First-principles data

AgNi2In in P4/mmm by MACE-MPA-0 (machine-learned potential) => volume 14.8 Å³ per atom